DFT results

crystal & symmetry & case & theory & phonon frequency below which 50% of the heat is carried [1/cm] & phonon frequency below which 90% of the heat is carried [1/cm] \\
\hline
titanium trisulfide (TiS3) & P21/m, no. 11 & evaluated at temperature T = 600 K & r2SCAN+rVV10 & 67 & 164 \\
Ag2In2TeSe3 & C2, no. 5 & evaluated at temperature T = 300 K & r2SCAN+rVV10 & 26 & 83 \\